First-principles data

orthorhombic MgZnO2 [Pmn21], (100) slab, 9.8 Å thick layer / r2SCAN+D3(BJ) (remark: doubtful: it includes the strain energy of another functional's geometry) / surface formation energy: 1.55 J m⁻²
tetragonal GaSb [I-4m2], (100) slab, 8.2 Å thick layer / PBEsol / surface formation energy: 0.51 J m⁻²
monoclinic Ru2Sb2TeS [P21], (001) slab, 18.0 Å thick layer / PBEsol (remark: doubtful: it includes the strain energy of another functional's geometry) / surface formation energy: 1.73 J m⁻²
tetragonal Sr2TiSnO6 [I4/m], (100) slab, 8.4 Å thick layer / rigid-ion Morse (force field) (remark: doubtful) / surface formation energy: 1.65 J m⁻²
cubic YHg [Pm-3m], (110) slab, 7.8 Å thick layer / optB88-vdW (remark: doubtful: it includes the strain energy of another functional's geometry) / surface formation energy: 1.05 J m⁻²
orthorhombic Sr3Fe2O5 [Immm], (010) slab, 3.8 Å thick layer / PBEsol / surface formation energy: 0.98 J m⁻²
orthorhombic HfTiCSi [Pmn21], (100) slab, 9.1 Å thick layer / PBEsol / surface formation energy: 2.34 J m⁻²
ZnO [F-43m], (110) surface, 6.4 Å film / LDA (remark: doubtful: it includes the strain energy of another functional's geometry) / surface formation energy: 1.16 J m⁻²
hexagonal La2O3, (0001) slab, 12.4 Å thick layer / PBE+D4 (remark: doubtful: it includes the strain energy of another functional's geometry) / surface formation energy: 0.91 J m⁻²
TaNbC2 [R-3m], (11-20) surface, 7.9 Å film / PBEsol / surface formation energy: 3.59 J m⁻²
cubic Li2AuGa [F-43m], (110) slab, 6.5 Å thick layer / SevenNet-0 (machine-learned potential) / surface formation energy: 0.58 J m⁻²
cubic CdF2, (111) slab, 9.3 Å thick layer / PBEsol / surface formation energy: 0.39 J m⁻²
rhombohedral K2ClBr [R-3m], (10-10) slab, 7.6 Å thick layer / rSCAN (remark: doubtful: it includes the strain energy of another functional's geometry) / surface formation energy: 0.36 J m⁻²
fcc Cs, (110) slab, 16.1 Å thick layer / PBEsol / surface formation energy: 0.08 J m⁻²
tetragonal VCoCu [I4mm], (100) slab, 4.5 Å thick layer / PBE / surface formation energy: 2.48 J m⁻²
Zr [Fm-3m], (001) surface, 4.5 Å film / PET-MAD-S 1.6 (machine-learned potential) / surface formation energy: 1.33 J m⁻²; vs observed: Zr (α (hcp), P63/mmc): mean surface energy 1.9 J/m²
tetragonal LaSi2NbO8 [I-4m2], (100) slab, 10.3 Å thick layer / MACE-MPA-0 (machine-learned potential) / surface formation energy: 0.39 J m⁻²
monoclinic CdSnO3 [C2/m], (100) slab, 5.8 Å thick layer / optB88-vdW / surface formation energy: 0.81 J m⁻²
rhombohedral W4Mo [R-3m], (0001) slab, 13.6 Å thick layer / r2SCAN / surface formation energy: 3.82 J m⁻²
monoclinic HfTiO4 [P21], (001) slab, 5.1 Å thick layer / LDA+U (remark: doubtful: it includes the strain energy of another functional's geometry) / surface formation energy: 2.90 J m⁻²
α-quartz SiO2 [P3221], (0001) slab, 7.4 Å thick layer / PBEsol (remark: doubtful: it includes the strain energy of another functional's geometry) / surface formation energy: 2.35 J m⁻²; vs observed: SiO2 (quartz, P3121): mean surface energy 0.78 J/m² (powder)
monoclinic Pb6S5Se [P2/m], (110) slab, 11.1 Å thick layer / PBE / surface formation energy: 0.36 J m⁻²
wurtzite InAs [P63mc], (10-10) slab, 7.4 Å thick layer / PET-OMat-S (machine-learned potential) / surface formation energy: 0.39 J m⁻²; vs observed: InAs (F-43m): surface energy 0.43 J/m² (single crystal, (110) face, indentation)
cubic CoSbS [P213], (001) slab, 8.6 Å thick layer / LDA (remark: doubtful: it includes the strain energy of another functional's geometry) / surface formation energy: 1.28 J m⁻²
rhombohedral Fe2O3 [R-3c], (0001) slab, 8.9 Å thick layer / rigid-ion Morse (force field) / surface formation energy: 3.66 J m⁻²; vs observed: Fe2O3 (R-3c): mean surface energy 1.357 J/m²
W2MoSi6 [Fmmm], (001) surface, 6.8 Å film / PET-OMAD-S (machine-learned potential) / surface formation energy: 2.32 J m⁻²
BN [F-43m], (110) surface, 5.1 Å film / PBE (remark: doubtful: it includes the strain energy of another functional's geometry) / surface formation energy: 3.03 J m⁻²
orthorhombic TiSi [Cmmm], (100) slab, 7.2 Å thick layer / PBE (remark: doubtful: it includes the strain energy of another functional's geometry) / surface formation energy: 1.43 J m⁻²
half-Heusler TiFeSb, (110) slab, 10.4 Å thick layer / MACE-MPA-0 (machine-learned potential) / surface formation energy: 1.38 J m⁻²
hexagonal HfLiGa [P-6m2], (11-20) slab, 11.0 Å thick layer / r2SCAN (remark: doubtful: it includes the strain energy of another functional's geometry) / surface formation energy: 1.50 J m⁻²
rhombohedral GaAlAsSb [R3m], (11-20) slab, 6.3 Å thick layer / PBEsol / surface formation energy: 0.63 J m⁻²
rutile TiO2 [P42/mnm], (110) slab, 9.7 Å thick layer / PET-MAD-S 1.6 (machine-learned potential) / surface formation energy: 0.99 J m⁻²; vs observed: TiO2 (rutile, P42/mnm): mean surface energy 2.2 J/m² (anhydrous surface)